Simulation summary

| Crystal | experimental value | Theory | Remark | Result |
|---|---|---|---|---|
| cubic LaB6(111)/face-centered cubic Au(111) | - | r2SCAN+rVV10 | - | work of separation (WoS) 1.92 J/m^2; shortest nearest-neighbor distance across the interface 2.37 Å; Φ(film) − Φ(substrate) -1.24 eV |
| P-6m2 WN(0001) on R-3m Al4C3(0001) | - | r2SCAN+rVV10 | this method failed a lab check: work of separation | work of separation (WoS) 2.36 J/m^2 |
| IrSn on AlGaN2(0001) | - | DFT-r2SCAN | - | interfacial energy 1.56 J/m^2 |
| LaScO3/Sr0.5Pb0.5Sn0.5Ti0.5O3 on PbTiO3(001) | - | a dielectric-dependent hybrid + spin-orbit coupling | this method failed a lab check: barrier for electrons | conduction band discontinuity ΔEc (positive if higher in the second layer) -1.747 eV |
| cubic Ge(100)/cubic Si(100) heterostructure, lattice match 2 | the interface of Si with Ge: valence band offset = 0.228 eV (in size, 298 K, n-Ge on p-Si heterojunction, capacitance-voltage) | DFT-HSE06 | - | valence band discontinuity ΔEv (positive if higher in the film) 0.72 eV |
| NbZn3 in contact with Si(110) | - | r2SCAN with HSE06 band edges | this method failed its lab check | Schottky barrier Φn 0.40 eV; Schottky barrier Φp 0.72 eV |
| chalcopyrite CuAlTe2(110)/tetragonal CuGaTe2(110) | - | r2SCAN+rVV10 | - | interfacial separation energy per unit area 1.03 J/m^2; distance between the closest film and substrate atoms 2.55 Å; dipole-induced energy shift at the interface 0.05 eV |
| Tl(0001) on WO2(111) (tugarinovite structure) | - | r2SCAN+rVV10 | this method failed its lab check | interfacial cleavage energy 0.75 J/m^2; W_adh (upper limit 2 × metal surface energy) 0.75 J/m^2; contact angle θ 53 deg |
| P63/mmc Mo2GaC(10-12) on Cmcm CrB(010) | - | r2SCAN+rVV10 | - | work of separation (WoS) 4.69 J/m^2; shortest nearest-neighbor distance across the interface 1.89 Å; Φ(film) − Φ(substrate) -0.13 eV |
| TaV2 in contact with 3C-SiC(110) | - | r2SCAN with HSE06 band edges | this method failed its lab check | Schottky barrier Φn -0.09 eV; Schottky barrier Φp 2.31 eV |
| P-4m2 InGaAs2(001) [zincblende (100)] on Pbam PbZrO3(001) | - | r2SCAN+rVV10 | - | work of separation (WoS) 1.21 J/m^2; shortest nearest-neighbor distance across the interface 1.88 Å; dipole-induced potential shift at the interface 1.01 eV |
| GaN–a-Ti0.8Sc0.2O1.9 interface | - | dielectric-dependent PBE0 | a learned potential made the glass | calculated energy gap of the insulator 4.772 eV |
| TaPt2 in contact with H-terminated diamond(111) | - | r2SCAN with HSE06 band edges | this method failed its lab check | Schottky barrier Φn 4.71 eV; Schottky barrier Φp 0.59 eV |
| F-43m ZnS(110) on C2/c ZnSiO3(100) | - | r2SCAN+rVV10 | - | shortest nearest-neighbor distance across the interface 1.96 Å |
| monolayer InSe stacked on monolayer HgI2 | - | r2SCAN+rVV10 | - | interlayer adhesion energy 9.18 meV/Å²; d_interlayer 3.569 Å; interface dipole (ID) -0.011 eV |
| Cr(110)/GaN(10−10) interface | Cr on GaN: Schottky barrier for electrons = 0.58 eV (n-type, chemically cleaned, air-exposed, C-V) | r2SCAN+rVV10 with HSE06 band edges | - | Schottky barrier Φn 1.20 eV |